TaNb3As2P2 (space group Cm, No. 8), biaxial ε_∥ = +2%, (001) plane; DFT (PBEsol); energy difference ΔE with respect to the unstrained lattice 11.26 meV per atom; average in-plane normal stress (+ tensile, − compressive) 5.524 GPa
In8Te3Se3S2 (space group P3m1), +2.4% shear strain between [11-20] and [0001]; PET-MAD-S 1.6+D3(BJ) (machine-learned potential); energy difference ΔE with respect to the unstrained lattice 0.463 meV per atom; shear stress τ 0.209 GPa
WMo3S8 (space group Imm2, No. 44), -1.5% biaxial strain parallel to (010), zero out-of-plane strain; optB88-vdW; energy difference ΔE with respect to the unstrained lattice 7.181 meV per atom; average in-plane normal stress (+ tensile, − compressive) -4.252 GPa
InGaAs2 (space group P3m1), +3% biaxial strain in the (11-20) plane, other dimensions held; GFN1-xTB (tight binding); energy difference ΔE with respect to the unstrained lattice 18.33 meV per atom; average in-plane normal stress (+ tensile, − compressive) 3.620 GPa